First-principles data

Calculations on a neutral Li interstitial in TiSn3S6Se2 (R-3m) (24-atom cell) with r²SCAN yield a maximum host-atom displacement Δr_max of 0.076 Å. Calculations on neutral interstitial H in Pd9Cu2Zn (P4/mmm, #123) (48-atom host supercell) with r²SCAN yield a maximum host-atom displacement Δr_max of 0.026 Å. With r²SCAN, we obtain for neutral interstitial H in Hf5ZrC6 (P-3m1, #164) (36-atom host supercell) a maximum host-atom displacement Δr_max of 0.103 Å. Calculations on neutral interstitial Rb in RbGeO6I (P312, #149) (27-atom host supercell) with r²SCAN yield a maximum host-atom displacement Δr_max of 0.427 Å. With rev-vdW-DF2, we obtain for neutral interstitial Ge in GeSb4S7 (P-3m1, #164) (36-atom host supercell) a maximum host-atom displacement Δr_max of 1.957 Å. With GGA-PBEsol, we obtain for a neutral H interstitial in Ba2MgUO6 (Fm-3m) (40-atom cell) a maximum host-atom displacement Δr_max of 0.488 Å. With r²SCAN, we obtain for a neutral Cu interstitial in Mg2Zn3S4Te (Cm) (30-atom cell) a maximum host-atom displacement Δr_max of 0.210 Å. Calculations on a neutral He interstitial in TaBi6O12 (R-3) (38-atom cell) with r²SCAN (remark: doubtful: the cells may differ in a second way, such as a distortion that only some of them made, so their differences needn't come from the stated change) yield a maximum host-atom displacement Δr_max of 0.691 Å.